Simulation summary

When a (010) film of Ba3In2Bi4 (about 7 Å thick (on the ordered crystal's own axes), with Tl for the outermost In) is calculated with DFT-PBEsol, the mean distance to the nearest neighbour is 3.137 Å, the height between the outermost atoms is 5.607 Å and the distance from a replaced site to the nearest atom of the rest of the film is 3.125 Å. We ran DFT-HSE06 on La2In2Zn2TeSe5 (Pm) and found that its bulk modulus is 17 GPa. We ran DFT (LDA) on the (001) surface of CuSbS2 (C2/c) (10.6 Å film) (remark: doubtful: the gap is so narrow that the bands may be crossed or inverted) and found that its calculated band gap is 0.1 eV. Experimentally, CuSbS2 (Pnma) has a band gap of 1.5 eV (direct, p-type). We ran DFT-PBEsol on a Ni substitutional on Zn (Ni<sub>Zn</sub>) (site 4 of 4) in Cd<sub>3</sub>Zn<sub>4</sub>O<sub>7</sub> (Cm, No. 8) (1-in-8 replacement) (remark: doubtful: it relaxed to a cell whose proportions differ from the given one's by over 8%) and found that its net spin moment of the cell is 2.163 μB and its largest spin moment on one atom is 1.562 μB. When the (11-20) surface of LiLuTe2 (R-3m) (6.3 Å film) is calculated with DFT-r2SCAN, the surface energy is 0.7 J/m². We ran DFT-r2SCAN on N substituting for S in Ba3Cr2S6 (R-3c) (1 in 24) (remark: not the ground state) and found that its net spin moment of the cell is 23 μB and its largest spin moment on one atom is 3.485 μB. When the (001) surface plane of Fe<sub>5</sub>Co<sub>6</sub>Al (Immm, No. 71) (d<sub>slab</sub> = 17.9 Å) is calculated with HSEsol, the density of states within about 0.2 eV of the Fermi level is 0.127 states/eV per atom, the spin polarisation near the Fermi level is 97.04 % and the largest spin moment on one atom is 3.336 μB. We ran DFT-PBEsol on Ta<sub>2</sub>NbSb (P4<sub>2</sub>/mmc, No. 131) and found that its density of states within about 0.4 eV of the Fermi level is 0.570 states/eV per atom. We ran DFT-PBEsol on Mg<sub>6</sub>Ga<sub>5</sub>Al (Immm, No. 71) and found that its calculated band gap is 0.0 eV. When the (100) surface plane of MnVSb<sub>2</sub>O<sub>8</sub> (Cmmm, No. 65) (d<sub>slab</sub> = 9.7 Å) is calculated with r²SCAN+rVV10, the magnetic moment is 0.3 μB per atom. We ran DFT-HSE06 on the (110) surface plane of Sr<sub>2</sub>Si (Pnma, No. 62) (d<sub>slab</sub> = 4.3 Å) (remark: doubtful) and found that its electron affinity is 1.9 eV. When a Cr substitutional on W (Cr<sub>W</sub>) (site 2 of 3) in NbW<sub>6</sub>Mo (Cmmm, No. 65) (1-in-24 replacement) is calculated with r²SCAN+rVV10, the substitution energy is 0.7 eV.